Relaxed structures from a DFT study of C on N's site next to S on N's site in AlN (P63mc)

They can include metastable forms and reference structures, such as a clean host or a free molecule. Learned potentials proposed many of the starting structures, and made any amorphous part.

A periodic cell (Al150CN148S, charge +2), relaxed in r2SCAN:
300
Lattice="15.5355 0 0 -7.7677 13.4541 0 0 0 14.9367" pbc="T T T"
Al 3.1 1.784 0.007
Al 6.207 1.794 0.011
Al 9.315 1.799 0.005
Al 4.649 4.465 -0.001
Al 7.764 4.486 0.02
Al 10.867 4.486 0.005
Al 3.066 7.199 0.005
Al 6.225 7.195 -0.001
Al 9.317 7.181 0.011
Al -4.666 9.871 0.002
Al 7.772 9.877 0.007
Al -6.217 12.558 0.001
Al -3.115 12.559 0.002
N -0.073 7.201 1.848
N 1.495 9.917 1.848
N -0.01 1.786 1.894
N 3.099 1.795 1.906
N 6.197 1.81 1.913
N 9.309 1.804 1.905
N 12.42 1.798 1.897
N 1.532 4.444 1.868
N -1.568 4.488 1.893
N 4.637 4.493 1.932
N 7.747 4.496 1.923
N 10.86 4.489 1.905
N -3.139 7.184 1.892
N 6.194 7.191 1.932
N 9.298 7.181 1.913
N -4.673 9.872 1.901
N -1.578 9.88 1.889
N 4.684 9.905 1.868
N 7.762 9.872 1.906
N -6.218 12.559 1.899
N -3.118 12.564 1.901
N -0.024 12.58 1.892
N 3.096 12.567 1.893
N 6.215 12.568 1.894
N 3.037 7.216 2.035
Al 4.648 6.285 2.3
Al 1.385 6.209 2.373
Al 3.083 9.149 2.373
Al 1.544 0.893 2.489
Al 4.651 0.897 2.497
Al 7.755 0.912 2.491
Al 10.865 0.91 2.487
Al 13.972 0.902 2.486
Al -0.033 3.564 2.482
Al 3.082 3.57 2.51
Al 6.209 3.589 2.519
Al 9.31 3.594 2.5
Al 12.412 3.589 2.487
Al -1.606 6.281 2.477
Al 7.764 6.282 2.519
Al 10.855 6.281 2.491
Al -3.125 8.976 2.485
Al -0.034 8.989 2.461
Al 6.217 8.999 2.51
Al 9.316 8.977 2.497
Al -4.668 11.664 2.49
Al -1.569 11.671 2.485
Al 1.525 11.704 2.477
Al 4.664 11.7 2.482
Al 7.766 11.67 2.489
Al 2.932 7.276 4.149
N 1.42 6.245 4.256
N 3.07 9.101 4.256
N 1.543 0.891 4.389
N 4.654 0.897 4.398
N 7.76 0.909 4.389
N 10.867 0.907 4.387
N 13.973 0.901 4.385
N -0.019 3.578 4.38
N 3.085 3.564 4.406
N 6.194 3.597 4.417
N 9.304 3.597 4.401
N 12.415 3.589 4.387
N -1.591 6.277 4.377
N 7.75 6.29 4.417
N 10.86 6.279 4.389
N -3.113 8.971 4.386
N -0.008 8.973 4.367
N 6.224 8.999 4.406
N 9.318 8.974 4.398
N -4.664 11.662 4.39
N -1.559 11.664 4.386
N 1.536 11.692 4.377
N 4.659 11.681 4.38
N 7.767 11.671 4.389
C 4.523 6.358 4.757
Al 1.532 4.472 4.949
Al -0.051 7.179 4.941
Al 1.524 9.908 4.941
Al 4.66 9.891 4.949
Al -0.009 1.785 4.975
Al 3.091 1.769 4.991
Al 6.21 1.784 4.989
Al 9.315 1.8 4.981
Al 12.423 1.797 4.976
Al -1.57 4.481 4.968
Al 7.756 4.491 5.007
Al 10.866 4.486 4.981
Al -3.128 7.18 4.974
Al 9.327 7.184 4.989
Al -4.661 9.872 4.981
Al -1.565 9.872 4.97
Al 7.781 9.892 4.991
Al -6.214 12.557 4.981
Al -3.113 12.554 4.981
Al -0.015 12.573 4.974
Al 3.102 12.572 4.968
Al 6.217 12.568 4.975
Al 4.629 4.399 5.084
Al 6.272 7.245 5.084
S 3.34 7.04 6.472
N 0 1.774 6.876
N 3.11 1.772 6.891
N 6.233 1.751 6.887
N 9.325 1.788 6.882
N 12.432 1.791 6.877
N 1.546 4.422 6.861
N -1.549 4.479 6.874
N 7.779 4.478 6.912
N 10.882 4.483 6.882
N -3.098 7.177 6.874
N 0.001 7.163 6.851
N 9.367 7.18 6.887
N -4.649 9.867 6.88
N -1.538 9.857 6.871
N 1.564 9.871 6.851
N 4.711 9.903 6.861
N 7.787 9.873 6.891
N -3.102 12.546 6.88
N 0.003 12.547 6.874
N -6.206 12.552 6.88
N 3.114 12.555 6.874
N 6.231 12.566 6.876
N 4.716 4.365 6.973
N 6.345 7.187 6.973
Al 1.554 0.881 7.475
Al 4.667 0.876 7.479
Al 7.784 0.876 7.477
Al 10.88 0.899 7.467
Al 13.983 0.896 7.469
Al -0.02 3.544 7.465
Al 3.111 3.542 7.512
Al 6.276 3.501 7.52
Al 9.341 3.576 7.481
Al 12.429 3.581 7.467
Al 1.396 6.135 7.485
Al -1.573 6.27 7.462
Al 7.874 6.268 7.52
Al 10.901 6.274 7.477
Al -3.1 8.97 7.466
Al 0.008 8.964 7.459
Al 6.255 8.988 7.512
Al 9.342 8.973 7.479
Al 3.152 9.177 7.485
Al -4.655 11.656 7.472
Al -1.551 11.653 7.466
Al 1.551 11.68 7.462
Al 4.688 11.698 7.465
Al 7.781 11.666 7.475
Al 4.997 6.084 7.601
N 1.581 6.272 9.337
N 3.126 8.948 9.337
N 1.556 0.892 9.373
N 4.668 0.891 9.378
N 7.778 0.886 9.375
N 10.88 0.892 9.365
N 13.984 0.895 9.368
N 0.008 3.585 9.365
N 3.112 3.577 9.403
N 6.238 3.569 9.412
N 9.334 3.58 9.379
N 12.435 3.585 9.365
N -1.537 6.276 9.36
N 4.705 6.253 9.418
N 7.796 6.267 9.412
N 10.889 6.274 9.375
N -3.099 8.966 9.364
N 0.014 8.961 9.356
N 6.225 8.97 9.403
N 9.33 8.965 9.378
N 1.563 11.646 9.36
N -4.656 11.657 9.371
N -1.547 11.654 9.364
N 4.666 11.653 9.365
N 7.773 11.66 9.373
Al -1.551 9.864 9.949
Al 0.003 1.785 9.961
Al 3.11 1.772 9.974
Al 6.225 1.77 9.983
Al 9.329 1.787 9.966
Al 12.431 1.792 9.958
Al 4.676 4.444 10.009
Al -1.552 4.478 9.954
Al 1.559 4.462 9.978
Al 7.791 4.471 9.994
Al 10.884 4.48 9.966
Al -3.098 7.175 9.958
Al 0.004 7.176 9.958
Al 3.135 7.159 9.962
Al 6.256 7.181 10.009
Al 9.347 7.177 9.983
Al -4.652 9.866 9.961
Al 1.554 9.862 9.958
Al 4.682 9.872 9.978
Al 7.788 9.873 9.974
Al -3.102 12.549 9.961
Al 0.004 12.549 9.958
Al -6.208 12.553 9.964
Al 3.113 12.558 9.954
Al 6.223 12.558 9.961
N -1.556 4.482 11.849
N -1.553 9.866 11.846
N 3.108 12.559 11.849
N 0.001 1.792 11.856
N 3.108 1.789 11.869
N 6.214 1.789 11.877
N 9.321 1.794 11.864
N 12.427 1.794 11.856
N 1.553 4.489 11.872
N 4.663 4.485 11.901
N 7.771 4.482 11.887
N 10.874 4.485 11.864
N -3.106 7.176 11.853
N 0.008 7.169 11.853
N 3.11 7.173 11.867
N 6.215 7.173 11.901
N 9.325 7.177 11.877
N -4.659 9.866 11.859
N 1.562 9.862 11.853
N 4.656 9.863 11.872
N 7.772 9.868 11.869
N -6.213 12.556 11.861
N -3.107 12.555 11.859
N 0 12.556 11.853
N 6.215 12.556 11.856
Al 10.875 0.9 12.447
Al 13.979 0.898 12.445
Al -0.012 3.581 12.443
Al 12.425 3.586 12.447
Al -1.563 6.272 12.435
Al -3.108 8.97 12.443
Al -0.007 8.973 12.429
Al -4.66 11.659 12.45
Al -1.555 11.66 12.443
Al 1.554 11.67 12.435
Al 4.66 11.673 12.443
Al 1.551 0.892 12.452
Al 4.661 0.89 12.459
Al 7.77 0.895 12.454
Al 3.105 3.575 12.457
Al 6.223 3.579 12.47
Al 9.326 3.584 12.462
Al 1.55 6.277 12.459
Al 4.66 6.278 12.48
Al 7.78 6.274 12.47
Al 10.878 6.277 12.454
Al 3.106 8.972 12.459
Al 6.224 8.977 12.457
Al 9.327 8.972 12.459
Al 7.77 11.664 12.452
N 1.547 0.898 14.35
N 10.868 0.904 14.346
N 13.974 0.901 14.342
N -0.016 3.584 14.337
N 12.418 3.589 14.346
N -1.575 6.275 14.328
N -3.116 8.971 14.341
N -0.018 8.979 14.321
N -4.665 11.662 14.348
N -1.56 11.666 14.341
N 1.545 11.68 14.328
N 4.655 11.675 14.337
N 7.763 11.664 14.35
N 4.656 0.9 14.356
N 7.76 0.907 14.352
N 3.101 3.583 14.354
N 6.206 3.594 14.371
N 9.312 3.593 14.36
N 1.539 6.283 14.378
N 4.633 6.294 14.424
N 7.758 6.282 14.371
N 10.862 6.279 14.352
N 3.095 8.979 14.378
N 6.215 8.976 14.354
N 9.316 8.971 14.356
Al -0.01 1.789 14.932
Al 12.422 1.797 14.934
Al -1.569 4.484 14.928
Al 1.536 4.457 14.913
Al -3.125 7.18 14.929
Al -0.048 7.193 14.898
Al -1.573 9.877 14.926
Al 1.514 9.898 14.898
Al 4.675 9.894 14.913
Al -0.013 12.57 14.929
Al 3.1 12.57 14.928
Al 6.213 12.567 14.932

A periodic cell (Al150CN148S, charge +1, net moment 1 μB), relaxed in r2SCAN:
300
Lattice="15.5355 0 0 -7.7677 13.4541 0 0 0 14.9367" pbc="T T T"
Al 0 1.796 0.002
Al 3.108 1.792 0.003
Al 6.215 1.787 0.004
Al 9.323 1.79 0.001
Al 12.429 1.795 0
Al -1.552 4.485 0.002
Al 1.552 4.484 0.007
Al 10.881 4.482 -0.001
Al -0.002 7.178 0.003
Al -4.652 9.872 0
Al -1.553 9.868 0.002
Al 1.547 9.871 0.005
Al -3.106 12.557 0.002
Al -0.002 12.557 0.001
Al 3.104 12.561 0.001
Al 6.215 12.564 -0.001
N 0.001 1.797 1.901
N 3.11 1.794 1.901
N 6.214 1.79 1.902
N 9.322 1.788 1.899
N 12.429 1.795 1.899
N -1.551 4.485 1.901
N 1.557 4.487 1.907
N 4.666 4.476 1.894
N 7.774 4.461 1.878
N 10.878 4.484 1.898
N -3.096 7.179 1.896
N 0.002 7.179 1.901
N 3.102 7.185 1.894
N 6.255 7.199 1.933
N 9.358 7.188 1.869
N -4.653 9.871 1.898
N -1.553 9.868 1.9
N 1.55 9.869 1.903
N 4.643 9.885 1.878
N 7.797 9.893 1.869
N -6.206 12.565 1.896
N -3.105 12.558 1.9
N -0.002 12.556 1.899
N 3.102 12.561 1.899
N 6.215 12.561 1.898
Al 7.846 6.246 2.408
Al 4.664 6.281 2.384
Al 6.225 9.054 2.408
Al 1.555 0.901 2.488
Al 4.661 0.894 2.492
Al 7.768 0.892 2.49
Al 10.876 0.898 2.488
Al 13.983 0.902 2.489
Al 0.001 3.589 2.494
Al 3.103 3.582 2.497
Al 6.22 3.577 2.496
Al 9.332 3.576 2.485
Al 12.433 3.587 2.489
Al -1.55 6.278 2.488
Al 1.546 6.279 2.497
Al 10.896 6.278 2.482
Al -3.102 8.971 2.488
Al -0.003 8.972 2.492
Al 3.101 8.98 2.496
Al 9.333 8.977 2.475
Al -4.657 11.664 2.488
Al -1.554 11.66 2.489
Al 1.55 11.664 2.49
Al 4.655 11.676 2.485
Al 7.777 11.68 2.482
N 7.841 6.252 4.298
N 6.228 9.047 4.298
N 1.545 0.89 4.386
N 4.659 0.888 4.394
N 7.771 0.888 4.389
N 10.876 0.898 4.386
N 13.98 0.9 4.389
N -0.003 3.586 4.393
N 3.086 3.551 4.394
N 6.226 3.555 4.399
N 9.327 3.58 4.385
N 12.429 3.585 4.389
C 4.596 6.242 4.406
N -1.564 6.276 4.386
N 1.511 6.28 4.394
N 10.888 6.275 4.383
N -3.111 8.969 4.389
N -0.009 8.973 4.394
N 3.085 8.997 4.399
N 9.318 8.968 4.384
N -4.663 11.658 4.389
N -1.556 11.659 4.389
N 1.547 11.668 4.389
N 4.656 11.67 4.385
N 7.771 11.674 4.383
Al 6.269 7.208 4.453
Al -0.002 1.793 4.977
Al 3.097 1.768 4.98
Al 6.22 1.77 4.985
Al 9.322 1.786 4.973
Al 12.427 1.794 4.976
Al 4.649 4.402 5.004
Al -1.555 4.484 4.977
Al 1.55 4.483 4.982
Al 7.772 4.473 4.96
Al 10.879 4.48 4.972
Al -3.104 7.177 4.974
Al -0.028 7.18 4.98
Al 3.029 7.208 5.004
Al 9.344 7.172 4.959
Al -4.66 9.867 4.976
Al -1.56 9.869 4.98
Al 1.536 9.884 4.985
Al 4.652 9.876 4.96
Al 7.776 9.889 4.959
Al -6.212 12.56 4.974
Al -3.108 12.551 4.98
Al -0.005 12.555 4.98
Al 3.1 12.562 4.973
Al 6.212 12.563 4.972
S 6.182 7.157 6.749
N -0.003 1.791 6.88
N 3.095 1.763 6.881
N 6.212 1.781 6.887
N 9.322 1.774 6.875
N 12.425 1.792 6.878
N 4.623 4.404 6.914
N 7.791 4.437 6.874
N -1.558 4.484 6.88
N 1.544 4.48 6.89
N 10.876 4.48 6.879
N -3.099 7.18 6.875
N -0.033 7.181 6.881
N 3.018 7.183 6.914
N 9.364 7.169 6.871
N -4.666 9.864 6.878
N -1.561 9.869 6.88
N 1.541 9.872 6.887
N 4.63 9.911 6.874
N 7.783 9.907 6.871
N -6.207 12.562 6.875
N -3.109 12.55 6.88
N -0.008 12.553 6.88
N 3.09 12.568 6.875
N 6.21 12.561 6.879
Al 1.545 0.889 7.473
Al 4.657 0.884 7.473
Al 7.766 0.886 7.472
Al 10.873 0.896 7.469
Al 13.978 0.903 7.469
Al 3.065 3.528 7.487
Al 9.345 3.544 7.468
Al -0.012 3.581 7.472
Al 6.214 3.564 7.487
Al 12.431 3.582 7.469
Al -1.565 6.275 7.473
Al 1.481 6.273 7.487
Al 10.917 6.273 7.469
Al -3.108 8.971 7.468
Al -0.013 8.973 7.473
Al 3.086 8.982 7.487
Al 9.324 8.971 7.471
Al -4.66 11.659 7.468
Al -1.558 11.658 7.471
Al 1.543 11.665 7.472
Al 4.634 11.703 7.468
Al 7.784 11.7 7.469
Al 4.396 6.126 7.552
Al 7.988 6.14 7.553
Al 6.204 9.23 7.553
N 1.547 0.894 9.372
N 4.656 0.894 9.372
N 7.767 0.894 9.371
N 10.874 0.897 9.368
N 13.978 0.897 9.368
N -0.007 3.584 9.371
N 3.094 3.577 9.385
N 6.214 3.584 9.385
N 9.321 3.582 9.369
N 12.426 3.585 9.368
N -1.56 6.275 9.372
N 1.537 6.274 9.385
N 4.628 6.26 9.4
N 7.782 6.264 9.398
N 10.874 6.277 9.369
N -3.111 8.967 9.367
N -0.005 8.968 9.372
N 3.104 8.971 9.385
N 6.209 8.99 9.398
N 9.315 8.966 9.371
N -4.665 11.659 9.367
N -1.557 11.659 9.371
N 1.55 11.661 9.371
N 4.655 11.663 9.369
N 7.765 11.661 9.369
Al -0.005 1.792 9.963
Al 3.101 1.781 9.97
Al 6.212 1.782 9.964
Al 9.32 1.786 9.963
Al 12.426 1.793 9.96
Al -1.558 4.482 9.963
Al 1.541 4.478 9.972
Al 4.651 4.458 9.989
Al 7.769 4.459 9.989
Al 10.877 4.48 9.96
Al -3.106 7.177 9.963
Al -0.014 7.177 9.97
Al 3.079 7.182 9.989
Al 6.204 7.17 9.955
Al 9.338 7.182 9.984
Al -4.658 9.868 9.957
Al -1.558 9.867 9.961
Al 1.542 9.871 9.964
Al 4.639 9.881 9.989
Al 7.781 9.878 9.984
Al -6.213 12.558 9.963
Al -3.109 12.554 9.961
Al -0.004 12.555 9.962
Al 3.099 12.561 9.963
Al 6.211 12.562 9.96
N -0.001 1.794 11.861
N 3.106 1.791 11.865
N 6.213 1.789 11.861
N 9.32 1.792 11.859
N 12.427 1.793 11.858
N -1.555 4.484 11.861
N 1.55 4.483 11.867
N 4.658 4.482 11.879
N 7.768 4.48 11.876
N 10.875 4.483 11.856
N -3.107 7.176 11.858
N -0.004 7.177 11.865
N 3.103 7.176 11.879
N 6.213 7.175 11.856
N 9.324 7.176 11.871
N -4.659 9.868 11.854
N -1.556 9.867 11.859
N 1.549 9.868 11.861
N 4.657 9.869 11.876
N 7.769 9.869 11.871
N -6.214 12.558 11.858
N -3.108 12.556 11.859
N -0.002 12.556 11.86
N 3.104 12.558 11.859
N 6.212 12.559 11.856
Al 10.875 0.897 12.45
Al 13.981 0.9 12.449
Al 12.43 3.586 12.449
Al 10.883 6.274 12.449
Al -3.106 8.97 12.448
Al 9.33 8.975 12.45
Al -4.66 11.661 12.448
Al -1.555 11.66 12.449
Al 7.767 11.671 12.449
Al 1.551 0.897 12.452
Al 4.659 0.893 12.452
Al 7.767 0.894 12.451
Al -0.004 3.586 12.454
Al 3.099 3.582 12.457
Al 6.213 3.577 12.455
Al 9.329 3.581 12.452
Al -1.555 6.277 12.452
Al 1.544 6.275 12.457
Al 4.659 6.278 12.459
Al 7.769 6.277 12.453
Al -0.005 8.971 12.452
Al 3.097 8.974 12.455
Al 6.213 8.972 12.453
Al 1.55 11.662 12.451
Al 4.658 11.671 12.452
N 1.554 0.901 14.349
N 4.661 0.897 14.35
N 7.768 0.896 14.349
N 10.876 0.898 14.347
N 13.983 0.9 14.347
N 6.215 3.581 14.348
N 9.329 3.583 14.345
N 12.431 3.587 14.347
N -1.551 6.278 14.349
N 10.886 6.274 14.342
N -3.105 8.97 14.346
N -0.001 8.97 14.35
N 3.101 8.974 14.348
N 9.331 8.975 14.339
N -4.659 11.662 14.346
N -1.554 11.66 14.348
N 1.553 11.662 14.349
N 4.66 11.67 14.345
N 7.769 11.673 14.342
N 0.001 3.589 14.352
N 3.105 3.588 14.353
N 1.552 6.277 14.353
N 4.671 6.285 14.372
N 7.774 6.279 14.357
N 6.217 8.976 14.357
Al 4.662 4.473 14.926
Al 7.773 4.469 14.921
Al -3.1 7.177 14.935
Al 3.097 7.183 14.926
Al 6.231 7.186 14.934
Al 9.344 7.183 14.915
Al 4.649 9.879 14.921
Al 7.785 9.883 14.915
Al -6.21 12.563 14.935

A periodic cell (Al150CN148S), relaxed in r2SCAN:
300
Lattice="15.5355 0 0 -7.7677 13.4541 0 0 0 14.9367" pbc="T T T"
Al -0.001 1.795 0
Al 6.211 1.796 -0.001
Al 12.427 1.794 0
Al -1.554 4.485 0
Al -4.662 9.867 0.001
Al -1.554 9.867 0
Al 1.553 9.864 -0.001
Al -3.107 12.558 0
Al -0.003 12.556 0
S 6.214 7.176 1.814
N -0.002 1.794 1.901
N 3.1 1.773 1.891
N 6.213 1.792 1.898
N 9.323 1.777 1.896
N 12.426 1.793 1.901
N 4.626 4.43 1.869
N 7.794 4.443 1.897
N -1.555 4.485 1.901
N 1.547 4.482 1.901
N 10.878 4.481 1.904
N -3.092 7.181 1.894
N -0.022 7.181 1.891
N 3.041 7.174 1.869
N 9.374 7.171 1.896
N -4.662 9.867 1.901
N -1.556 9.87 1.899
N 1.55 9.867 1.898
N 4.637 9.912 1.897
N 7.789 9.916 1.896
N -6.203 12.569 1.895
N -3.106 12.555 1.899
N -0.005 12.555 1.898
N 3.092 12.569 1.896
N 6.212 12.564 1.904
Al 1.552 0.898 2.492
Al 4.66 0.893 2.489
Al 7.763 0.892 2.49
Al 10.873 0.897 2.493
Al 13.981 0.905 2.493
Al 3.085 3.547 2.497
Al 9.342 3.547 2.495
Al -0.004 3.587 2.494
Al 6.202 3.585 2.504
Al 12.433 3.584 2.493
Al -1.554 6.278 2.492
Al 1.506 6.281 2.497
Al 10.923 6.276 2.493
Al -3.104 8.973 2.489
Al -0.005 8.972 2.489
Al 3.097 8.962 2.504
Al 9.326 8.973 2.498
Al -4.657 11.663 2.489
Al -1.555 11.66 2.49
Al 1.546 11.66 2.49
Al 4.635 11.7 2.495
Al 7.789 11.705 2.493
Al 4.41 6.135 2.617
Al 7.999 6.145 2.598
Al 6.214 9.238 2.598
N 1.547 0.89 4.39
N 4.658 0.887 4.39
N 7.77 0.889 4.389
N 10.875 0.898 4.391
N 13.98 0.899 4.391
N 3.09 3.549 4.394
N -0.004 3.587 4.392
N 6.225 3.556 4.399
N 9.323 3.582 4.395
N 12.428 3.586 4.391
N -1.564 6.278 4.39
N 1.51 6.285 4.394
N 7.828 6.267 4.438
N 10.887 6.279 4.393
N -3.109 8.97 4.39
N -0.011 8.973 4.39
N 3.084 8.996 4.4
N 6.234 9.029 4.438
N 9.324 8.972 4.399
N -4.662 11.66 4.39
N -1.556 11.659 4.39
N 1.547 11.668 4.389
N 4.656 11.666 4.395
N 7.773 11.673 4.393
C 4.641 6.268 4.473
Al 0 1.795 4.981
Al 3.101 1.778 4.986
Al 6.215 1.778 4.982
Al 9.319 1.788 4.983
Al 12.427 1.794 4.982
Al -1.553 4.485 4.981
Al 1.559 4.489 4.979
Al 4.655 4.457 5.018
Al 7.759 4.466 5.01
Al 10.877 4.483 4.983
Al -3.102 7.178 4.986
Al -0.018 7.18 4.986
Al 3.079 7.186 5.018
Al 6.219 7.179 4.99
Al 9.353 7.185 5.016
Al -4.655 9.871 4.982
Al -1.557 9.869 4.981
Al 1.539 9.877 4.982
Al 4.639 9.869 5.01
Al 7.791 9.89 5.016
Al -6.21 12.562 4.986
Al -3.108 12.554 4.981
Al -0.004 12.556 4.981
Al 3.099 12.559 4.983
Al 6.212 12.561 4.983
N -0.002 1.792 6.881
N 3.102 1.781 6.885
N 6.216 1.779 6.883
N 9.32 1.791 6.882
N 12.426 1.794 6.881
N 4.659 4.442 6.929
N -1.557 4.485 6.881
N 1.55 4.484 6.882
N 7.768 4.479 6.902
N 10.876 4.484 6.881
N -3.107 7.178 6.883
N -0.015 7.179 6.885
N 3.068 7.197 6.929
N 6.245 7.194 6.911
N 9.335 7.18 6.905
N -4.658 9.869 6.881
N -1.558 9.868 6.881
N 1.541 9.876 6.883
N 4.655 9.871 6.902
N 7.778 9.878 6.905
N -6.213 12.557 6.883
N -3.109 12.554 6.881
N -0.003 12.556 6.881
N 3.103 12.559 6.882
N 6.213 12.56 6.881
Al 4.657 6.277 7.403
Al 1.55 0.895 7.473
Al 4.659 0.893 7.472
Al 7.767 0.892 7.472
Al 10.874 0.897 7.471
Al 13.98 0.899 7.47
Al -0.002 3.588 7.467
Al 3.097 3.575 7.477
Al 6.213 3.57 7.481
Al 9.325 3.583 7.472
Al 12.429 3.587 7.47
Al -1.557 6.278 7.473
Al 1.537 6.278 7.477
Al 7.773 6.28 7.482
Al 10.884 6.275 7.477
Al -3.107 8.971 7.472
Al -0.005 8.971 7.472
Al 3.09 8.979 7.481
Al 6.217 8.974 7.482
Al 9.33 8.975 7.48
Al -4.66 11.661 7.472
Al -1.556 11.66 7.471
Al 1.548 11.663 7.472
Al 4.657 11.668 7.472
Al 7.768 11.672 7.477
N 1.549 0.895 9.371
N 4.659 0.894 9.371
N 7.768 0.894 9.372
N 10.874 0.898 9.37
N 13.979 0.899 9.369
N -0.007 3.585 9.367
N 3.092 3.578 9.373
N 6.22 3.574 9.374
N 9.329 3.582 9.368
N 12.428 3.586 9.369
N -1.558 6.277 9.371
N 1.537 6.272 9.373
N 4.66 6.279 9.353
N 7.773 6.276 9.388
N 10.882 6.274 9.372
N -3.108 8.97 9.372
N -0.005 8.971 9.371
N 3.097 8.983 9.374
N 6.214 8.977 9.388
N 9.328 8.974 9.372
N -4.662 11.661 9.372
N -1.555 11.66 9.371
N 1.55 11.664 9.372
N 4.659 11.671 9.368
N 7.767 11.67 9.371
Al 4.656 4.477 9.921
Al 7.771 4.47 9.944
Al 3.098 7.177 9.921
Al 6.207 7.173 9.944
Al 9.334 7.179 9.946
Al 4.649 9.878 9.944
Al 7.776 9.876 9.946
Al -0.003 1.794 9.958
Al 3.104 1.789 9.958
Al 6.213 1.786 9.961
Al 9.321 1.79 9.959
Al 12.427 1.794 9.958
Al -1.555 4.483 9.958
Al 1.545 4.481 9.956
Al 10.877 4.481 9.959
Al -3.105 7.176 9.961
Al -0.006 7.176 9.958
Al -4.657 9.87 9.963
Al -1.555 9.867 9.96
Al 1.546 9.871 9.961
Al -6.214 12.56 9.961
Al -3.108 12.557 9.96
Al -0.003 12.557 9.961
Al 3.103 12.56 9.959
Al 6.212 12.562 9.959
N 4.655 4.465 11.824
N 7.773 4.463 11.837
N 3.087 7.182 11.824
N 9.341 7.183 11.84
N 4.644 9.883 11.837
N 7.784 9.881 11.839
N -0.003 1.794 11.858
N 3.105 1.786 11.856
N 6.213 1.787 11.859
N 9.321 1.789 11.858
N 12.427 1.794 11.858
N -1.556 4.484 11.858
N 1.547 4.482 11.853
N 10.875 4.483 11.858
N -3.105 7.177 11.859
N -0.009 7.179 11.856
N 6.213 7.176 11.885
N -4.658 9.869 11.862
N -1.556 9.868 11.859
N 1.546 9.87 11.859
N -6.212 12.56 11.859
N -3.108 12.556 11.859
N -0.003 12.556 11.86
N 3.102 12.56 11.858
N 6.212 12.56 11.858
Al 1.551 0.898 12.446
Al 4.659 0.894 12.447
Al 7.766 0.895 12.448
Al 10.874 0.897 12.447
Al 13.98 0.899 12.448
Al -0.003 3.587 12.447
Al 3.1 3.581 12.432
Al 6.211 3.583 12.431
Al 9.325 3.579 12.444
Al 12.429 3.587 12.448
Al -1.554 6.277 12.446
Al 1.543 6.277 12.432
Al 4.615 6.253 12.371
Al 7.808 6.253 12.376
Al 10.884 6.277 12.444
Al -3.106 8.97 12.449
Al -0.004 8.97 12.447
Al 3.101 8.97 12.431
Al 6.212 9.019 12.376
Al 9.324 8.972 12.441
Al -4.66 11.662 12.449
Al -1.555 11.66 12.448
Al 1.55 11.661 12.448
Al 4.654 11.669 12.444
Al 7.77 11.67 12.444
N 1.549 0.898 14.343
N 4.659 0.896 14.346
N 7.766 0.897 14.348
N 10.875 0.898 14.345
N 13.98 0.899 14.348
N -0.004 3.586 14.347
N 3.097 3.581 14.331
N 6.214 3.592 14.336
N 9.325 3.582 14.344
N 12.428 3.587 14.348
N -1.556 6.276 14.343
N 1.542 6.275 14.331
N 4.622 6.257 14.261
N 7.807 6.255 14.267
N 10.881 6.276 14.344
N -3.109 8.97 14.348
N -0.002 8.97 14.346
N 3.11 8.969 14.336
N 6.212 9.017 14.267
N 9.315 8.967 14.347
N -4.662 11.659 14.348
N -1.556 11.66 14.347
N 1.551 11.66 14.348
N 4.657 11.668 14.344
N 7.767 11.668 14.344
Al 6.214 7.176 14.516
Al 3.104 1.792 14.93
Al 9.32 1.789 14.934
Al 1.551 4.484 14.932
Al 4.649 4.478 14.916
Al 7.771 4.479 14.922
Al 10.877 4.482 14.935
Al -3.103 7.176 14.932
Al -0.004 7.175 14.93
Al 3.094 7.17 14.916
Al 9.327 7.17 14.923
Al 4.657 9.874 14.922
Al 7.765 9.876 14.923
Al -6.212 12.562 14.932
Al 3.101 12.56 14.934
Al 6.212 12.562 14.935
